Computed values

OH-terminated α-cristobalite SiO$_2$(101) bearing 4.9 single Si–OH groups per square nanometer, C atom (in C6H20GeHfN3O3; bonded to 3 H and N; one of 6 alike) of the adsorbed product of the step Ge-O-H* + Hf(NMe2)4 → Ge-O-Hf(NMe2)3* + HNMe2 (earlier: GeCl4 binds at O-H and loses Cl as HCl, then H2O replaces the grafted group's Cl with OH, releasing HCl (three times)), surface coverage 0.61 nm⁻² | r2SCAN ΔSCF on r2SCAN+rVV10 geometries (remark: not checked against measurements; the product may have lower forms) | C 1s XPS chemical shift vs. C bonded to 3 H and one N in gaseous tetrakis(dimethylamido)hafnium: -0.38 eV | initial-state component of the C 1s XPS chemical shift with respect to C bonded to 3 H and N in gaseous tetrakis(dimethylamido)hafnium: 0.17 eV | C 1s BE shift, final-state part (ref. C bonded to 3 H and N in TDMAH gas): -0.55 eV